Computed values

At the r2SCAN+rVV10//rev-vdW-DF2 level, Mo(CO)2* dissociation into Mo(CO)* and CO* on Mo(321) (remark: the same calculation in rev-vdW-DF2 missed its lab check; the saddle has no imaginary mode on a rigid slab) shows a forward activation barrier from the adsorbed reactant of 0.67 eV. According to rev-vdW-DF2, the reaction Ru(C6H6)(chd)* → Ru(cyclo[CH2CHCHCHCHCH])(C6H6)* + H* on Ru(0001) (chd: 1,3-cyclohexadiene) (remark: this method missed its lab check) has a forward activation barrier from the adsorbed reactant of 1.25 eV and an Ea,app (from the gas-phase reactant) of -0.51 eV.